First-principles data

the reaction Rh(acac)(CO)2* → Rh(acac)(CO)* + CO* on Rh(211) precovered with 7.9 NH per nm², 1.78 nm² cell, acac: acetylacetonate
functional: harmonic transition-state theory on RPBE//rev-vdW-DF2
remark: the barrier may be too high, as the path starts above the reactants' lowest state; the layer rearranges into a higher form than its reference, and a lower one may exist; may be too fast, as any rise to the separated fragments isn't counted
lg(k_fwd/s⁻¹) at 200 °C: 7.3
lg(k_fwd/s⁻¹) at 300 °C: 8.4
lg(k_fwd/s⁻¹) at 400 °C: 9.1
log10 γ (reaction probability per gas-phase collision with the surface, no blocking by the layer, 300 °C): -10.8

reaction Ir(EtCp)(chd)* + O* → Ir(cyclo[CH2CHCHCHCHCH])(EtCp)* + OH* on Ir(211) precovered with 7.7 O per nm², 1.82 nm² cell, chd: 1,3-cyclohexadiene
functional: harmonic transition-state theory on optB88-vdW//rev-vdW-DF2
remark: the same calculation in rev-vdW-DF2 missed its lab check on clean surfaces' barriers; an adsorbate's ring lies on the surface, and has nearly left its metal; may be too fast, as any rise to the separated fragments isn't counted
log10 of the site-normalized forward rate constant in s⁻¹ at unit coverages, 200 °C: 2.0
log10 of the site-normalized forward rate constant in s⁻¹ at unit coverages, 300 °C: 4.0
log10 of the site-normalized forward rate constant in s⁻¹ at unit coverages, 400 °C: 5.3

CH3CH2I* → C2H5* + I* step on the (0001) facet of Ru precovered with 1.3 DMBD per nm², 1.59 nm² cell, dmbd: 2,3-dimethylbutadiene
functional: harmonic transition-state theory on rev-vdW-DF2
remark: this method missed its lab check on clean surfaces' barriers; further bonds break past the saddle
lg(k_fwd/s⁻¹) at 200 °C: 11.9
lg(k_fwd/s⁻¹) at 300 °C: 12.1
lg(k_fwd/s⁻¹) at 400 °C: 12.2
base-10 logarithm of the per-site reverse rate constant in s⁻¹ at 300 °C and unit coverages: -0.8

the reaction MoBr4* → MoBr3* + Br* on Mo(110) precovered with 7.1 CH3 per nm², 1.12 nm² cell
functional: harmonic transition-state theory on optB88-vdW//rev-vdW-DF2
remark: the same calculation in rev-vdW-DF2 missed its lab check on clean surfaces' barriers; may be too fast, as any rise to the separated fragments isn't counted
lg(k_fwd/s⁻¹) at 200 °C: 9.1
lg(k_fwd/s⁻¹) at 300 °C: 9.8
lg(k_fwd/s⁻¹) at 400 °C: 10.3
log10 γ (reaction probability per gas-phase collision with the surface, no blocking by the layer, 300 °C): 0.0